Crystal  Symmetry  System  Functional  Remark  Surface energy σ [J/m2]  experimental value
B20 RuGe  P213  (001) surface, 4.9 Å film  TPSS  doubtful: it includes the strain energy of another functional's geometry  1.49  -
ferroelectric LiNbO₃  -  (112̄0) surface plane, thickness t = 10.3 Å  LDA  doubtful: it includes the strain energy of another functional's geometry  1.32  -
L11 NiCu  #166  (112̄0) surface plane, thickness t = 6.3 Å  MEAM (force field)  -  1.66  -
Ac1 H2  #225  (111) surface plane, thickness t = 10.1 Å  PBEsol  -  0.65  -
ilmenite-type CaSnO₃  -  (0001) surface plane, thickness t = 10.2 Å  PBEsol  -  0.85  -
Mg1 O3 Si1  #12  (100) surface plane, thickness t = 20.7 Å  WC  doubtful: it includes the strain energy of another functional's geometry  1.35  -
Ni2 Ru1 Si6  #71  (001) surface plane, thickness t = 5.8 Å  PBE  -  1.57  -
FeSi-type RuSi  P213  (001) surface, 11.8 Å film  r²SCAN  -  2.29  -
B2 KCl  Pm-3m  (110) surface, 16.3 Å film  PBE+D4  -  0.27  KCl (Fm-3m): surface energy = 0.11 J/m² (298 K)
bcc V  -  (311) surface plane, thickness t = 5.0 Å  PET-OMat-S (machine-learned potential)  -  2.66  V (bcc, Im-3m): mean surface energy = 2.5 J/m²
ordered Cd₀.₂₅Zn₀.₇₅O  #156  (112̄0) surface plane, thickness t = 5.0 Å  PBE  -  0.76  -
Ba2 Cu1 O3  #71  (100) surface plane, thickness t = 7.6 Å  PBE  doubtful: it includes the strain energy of another functional's geometry  0.87  -
Al1 C2 V1  #156  (112̄0) surface plane, thickness t = 8.5 Å  MACE-MPA-0 (machine-learned potential)  -  2.02  -
ordered Cd₀.₅Hg₀.₅Te  #26  (110) surface plane, thickness t = 8.0 Å  PBEsol+D3(BJ)  doubtful: it includes the strain energy of another functional's geometry  0.36  -
rocksalt HfC  #225  (110) surface plane, thickness t = 13.0 Å  PBEsol  -  3.93  HfC (phase not stated): mean surface energy = 1.825 J/m² (1773 K, multiphase equilibrium)
Ge1 Hf1 Si3 Ti1  #5  (100) surface plane, thickness t = 8.6 Å  PBE  doubtful: it includes the strain energy of another functional's geometry  1.61  -
Hf1 N1  #194  (101̄0) surface plane, thickness t = 5.4 Å  vdW-DF-C09  doubtful: it includes the strain energy of another functional's geometry  2.63  -
Si1 V1 Zr1  #129  (100) surface plane, thickness t = 11.1 Å  PET-OMat-S (machine-learned potential)  -  2.37  -
As2 Ga5 P1 Sb2  #160  (112̄0) surface plane, thickness t = 8.2 Å  PW91  doubtful: it includes the strain energy of another functional's geometry  0.44  -
cubic GeTe  Fm-3m  (100) surface, 6.0 Å film  PET-MAD-S 1.6 (machine-learned potential)  -  0.09  -
Al2 Cu1 Ni1  #123  (110) surface plane, thickness t = 8.2 Å  PBEsol  doubtful: it includes the strain energy of another functional's geometry  1.74  -
Ni1 Sb2 Sn1  #160  (112̄0) surface plane, thickness t = 6.3 Å  PBEsol  -  0.33  -
rutile (TiO₂)  -  (001) surface plane, thickness t = 8.8 Å  MACE-MPA-0 (machine-learned potential)  -  0.98  TiO2 (rutile, P42/mnm): mean surface energy = 2.2 J/m² (anhydrous surface)
Co1 Ni2 Si6  #71  (001) surface plane, thickness t = 17.0 Å  RPBE  doubtful: it includes the strain energy of another functional's geometry  1.13  -